* WS2, sheet: PBE+D3(BJ) ionization energy 5.65 eV
* MoSe$_2$, isolated sheet, bilayer, 0° twist, Se at the hollow site: HSE06@PBE (remark: doubtful) ionization energy 5.14 eV
* SnS$_2$, isolated sheet: HSEsol ionization energy 7.38 eV
* BiSbSTe$_2$, isolated sheet, 2L, parallel orientation, Te eclipsing Te: HSE06@PBE (remark: doubtful) ionization energy 5.07 eV
* Bi$_2$SeTe$_2$, isolated sheet, 2L, θ = 180°, Te atop Bi: PBE+D3(BJ) (remark: doubtful) ionization energy 5.12 eV
* MoSeTe, isolated sheet, 2L, θ = 180°, Se atop Te: HSE06 hybrid DFT (remark: doubtful) ionization energy 4.51 eV
* SnZnTe$_2$, isolated sheet, parallel bilayer, Te-on-Zn stacking: PBEsol+D3 (remark: doubtful) ionization energy 5.72 eV
* CdBr$_2$, isolated sheet, 180°-twisted bilayer, Br-on-Br stacking: PBE+D3(BJ) ionization energy 7.19 eV